1. Fe2CrCSn in P4/mmm: rVV10 (remark: doubtful) atomic volume 12.1 Å3/atom
2. FeCoB2 in Amm2: PBEsol magnetic moment per atom 0.18 μ_B/atom
3. MgLaNi2Ga2 in P-3m1: LDA DOS within ~0.2 eV of E_F 0.624 states/eV per atom
4. americium dioxide in P42/mnm: HSE06 magnetic moment per atom 1.67 μ_B/atom
5. spinel tricobalt tetraselenide: r2SCAN E_form -0.27 eV/atom [observed: Co0.75Se (alloy, γ): formation enthalpy -71.4 kJ/mol (873 K result recalculated to 298 K with estimated heat capacity, isopiestic vapour pressure)]
6. MgCd2SSe2 in Cm: HSE06 computed direct band gap 2.277 eV, m_h* (harmonic average over directions) 0.430 mₑ, VRH shear modulus G 17.61 GPa, Hill-averaged Young's modulus 47.52 GPa, Poisson's ratio (Voigt–Reuss–Hill average) 0.349, polycrystalline longitudinal elastic wave velocity v_l 4.099 km/s
7. Mn8Ru3Pd in P4/mmm: PET-OMat-S (machine-learned potential) E_form 0.07 eV/atom
8. CoPd2 in C2/m, spins ferromagnetic: LAK (remark: doubtful: it includes the strain energy of another functional's geometry) E_form 0.01 eV/atom
9. L12 NbCo3, -0.8% [001] uniaxial strain: PET-MAD-S 1.6 (machine-learned potential) strain energy 0.689 meV atom⁻¹, stress along the uniaxial loading direction (positive for tension) -2.303 GPa
10. Na6PO5Br in F-43m: SG4 VRH shear modulus G 15.60 GPa, Hill-averaged Young's modulus 41.43 GPa, c11 59.35 GPa, c12 30.66 GPa, c44 16.49 GPa
11. tungstic oxide in R-3c, in the TeO3 lattice: PBEsol K_0 78 GPa [observed: unstrained WO3 (P21/c): bulk modulus 27 GPa]
12. Ti3Mo2Cu in P4/mmm: r2SCAN c33 237.7 GPa, c44 9.40 GPa, Poisson's ratio (Voigt–Reuss–Hill average) 0.425
13. CaCrH6 in R-3: r2SCAN+SOC magnetic moment per atom 0.32 μ_B/atom
14. Y2BiO2 in I4/mmm, +1.2% [100] uniaxial strain: HSE06 DOS within ~0.2 eV of E_F 0.104 states/eV per atom
15. C16H10O4S10 in P-1: MGGAC computed band gap 1.00 eV
16. V3Pd in Pm-3m: AM05 E_form 0.01 eV/atom
17. MnAu5 in Cmmm: HSE06 computed band gap 0.00 eV
18. La2RhCuB2N2 in P-4m2: PBEsol+DMFT highest long-lived on-site d-electron moment in the paramagnetic (PM) phase 0.040 Bohr magnetons, maximum short-time (τ = 0) d-shell moment 1.216 Bohr magnetons, QP mass enhancement 1.021
19. MoSnS4 in Pmmn: PBEsol DOS within ~0.4 eV of E_F 0.451 states/eV per atom
20. AlSCl in P21/m: DD-RSH-CAM computed band gap 6.22 eV
21. Pt3Ag5 in P4/mmm: r2SCAN atomic volume 16.4 Å3/atom
22. Mg2ScCrO6 in C2/m: HSE06 highest spin magnetic moment among all atomic sites 1.227 Bohr magnetons
23. Al8N2AsP3Sb2 in C2: r2SCANh computed direct band gap 1.717 eV, median energy of optical excitations 5.198 eV
24. C8H2Cl4O4 in C2/m, at a pressure of 1.5 GPa: GW (G0W0@PBEsol) computed band gap 5.56 eV